Task: estimate the r2SCAN ΔSCF on r2SCAN+rVV10 geometries result for an O atom (bonded to C and Ti) of intact adsorbed Ti(OMe)4 on monoclinic HfO$_2$($\bar{1}$11) hydroxylated to 2.3 bridged and 2.3 terminal OH groups/nm² (0.76 nm⁻² coverage) (remark: its lab check passed, but had no case like this; a bond of the surface opens).
Answer: O 1s core ionization energy (relative to the vacuum level of the surface with no adsorbate, calibrated using one experimental peak) 537.48 eV, O 1s CLS relative to the substrate component 2.27 eV, O 1s CLS in the initial-state approximation, relative to the substrate peak 1.67 eV and core-hole screening contribution to the O 1s BE shift relative to the substrate signal 0.60 eV

Task: estimate the HSE06 ΔSCF on r2SCAN+rVV10 geometries result for a surface O atom (bonded to Si, and to Zn of the adsorbate; 0.2 Å below the adsorbate-free surface's top heavy atom) beside the adsorbed product of the step O-ZnMe* + O3 → O-Zn(OOOMe)* (earlier: ZnMe2 binds at O-H and loses Me as CH4) on (101)-oriented α-cristobalite SiO$_2$ with a single-silanol surface concentration of 4.9 × 10¹⁴ cm⁻² (0.61 nm⁻² coverage) (remark: its lab check passed, but had no case like this; the product may have lower forms).
Answer: O 1s core ionization energy (relative to the vacuum level of the surface with no adsorbate, calibrated using one experimental peak) 536.37 eV and O 1s CLS relative to the substrate component -1.58 eV

Q: What does r2SCAN ΔSCF on r2SCAN+rVV10 geometries give for a surface O atom (bonded to 2 Al, and to Ga of the adsorbate; accepting an H bond from O; 0.1 Å above the adsorbate-free surface's top heavy atom) beside the adsorbed product of the step O-H* + Ga2Cl6 → O-Ga2Cl5* + HCl on hydroxylated α-Al$_2$O$_3$(0001) (15.3 bridging OH/nm²) (0.73 nm⁻² coverage) (remark: its lab check passed, but had no case like this; the product may have lower forms)?
A: The O 1s core ionization energy (relative to the vacuum level of the surface with no adsorbate, calibrated using one experimental peak) is 534.21 eV, the O 1s CLS relative to the substrate component is -0.03 eV, the O 1s CLS in the initial-state approximation, relative to the substrate peak is 0.07 eV and the core-hole screening contribution to the O 1s BE shift relative to the substrate signal is -0.10 eV.